First-principles data

| compound | symmetry | case | theory | remark | γ_surf [J/m²] |
|---|---|---|---|---|---|
| Ti6In2N | P-3m1 | (10-10) surface, 20.4 Å film | hybrid DFT (HSE06) | doubtful: it includes the strain energy of another functional's geometry | 1.73 |